Computed values

compound; symmetry; system; method; remark; result
Li₂UTe₃; C2/m, No. 12; -; GGA-PBEsol; -; shortest interatomic distance d_min 2.944 angstrom
Ca₆ZnAl (100); I4/mmm, No. 139; slab thickness = 13.2 Å; r²SCAN+rVV10; doubtful; DOS near EF (about ±0.2 eV) 0.889 states/eV per atom
Ti₃FePd₁₂; P-6m2, No. 187; neutral palladium vacancy (next to 2 Fe, 8 Pd and 2 Ti), periodic cell with 48 atoms; r²SCAN; doubtful: the average over energy may be far from the value at the Fermi level itself, and can even change the other way; "DOS near EF (about ±0.4 eV) 0.422 states/eV per atom; spin polarization near the Fermi level -19.30 %"
Zr₂Rh₂Ag (100); P4/mbm, No. 127; slab thickness = 11.2 Å; r²SCAN+SOC; -; WF 3.78 eV
AlB5N6; P3m1; Si substituting for B (site 3 of 5), 5% Si; GW (G0W0 from HSE06); -; computed E_LUMO − E_HOMO 1.542 eV
BaCa₄Te₃Se₂; Cm, No. 8; -; PET-OMAD-S (machine-learned potential); -; "Hill-averaged shear modulus GH 24.99 GPa; E_Hill 61.89 GPa; highest phonon frequency at q = 0 for the cell used in the calculation 203.7 1/cm; ΔH_mix relative to BaCa₄Te₅ (C2/m) and BaCa₄Se₅ (C2/m) 14.15 meV per atom; polycrystalline Poisson's ratio ν (Hill average) 0.238; longitudinal wave velocity of the polycrystalline aggregate 4.008 km/s"
In₂ZrF₆ (010); C2/m, No. 12; slab thickness = 15.5 Å; BEEF-vdW; doubtful: it includes the strain energy of another functional's geometry; surface energy per unit area 0.16 J m-2
Sc₄RuCu₂Ga; R-3m, No. 166; substitutional tin impurity at the gallium site, 1 out of 4; r²SCAN+SOC; -; DOS near EF (about ±0.4 eV) 0.566 states/eV per atom
Co₇Ga; Fm-3m, No. 225; neutral cobalt vacancy (next to 12 Co), periodic cell with 32 atoms; r²SCAN; -; "DOS near EF (about ±0.4 eV) 0.844 states/eV per atom; spin polarization near the Fermi level -69.82 %; highest spin magnetic moment among all atomic sites 1.929 μ_B"
TaAu₅ (110); C2/m, No. 12; slab thickness = 11.1 Å; r²SCAN; -; surface energy per unit area 1.28 J m-2
FeMnAl₂; P4/mmm, No. 123; substitutional zinc impurity at the iron site, 1 out of 8; MACE-MPA-0 (machine-learned potential); -; substitution energy 0.84 eV
CsAuSe₃ (100); C2/c, No. 15; slab thickness = 9.1 Å; GGA-PBEsol; -; electron affinity (EA) 3.63 eV